First-principles data

SOGGA predicts that a (001) slab of NbAu2 (space group #63) (7.2 Å film) (remark: doubtful: it includes the strain energy of another functional's geometry) has a surface energy σ of 1.47 J/m².

r2SCAN+SOC predicts that the (101) surface of SrRh2Sn2 (space group I4/mmm) (8.2 Å film) has an average DOS within approximately ±0.2 eV of the Fermi level of 0.475 states/eV per atom.

HSE gives a (010) slab of Sr5CaZn6 (space group #65) (8.0 Å film) a theoretical VBM–CBM gap of 0.00 eV.

r²SCAN predicts that cubic scandium(III) nitride has a unit-cell parameter a of 4.498 Å. In the lab, it shows a = 4.505 Å (NaCl type).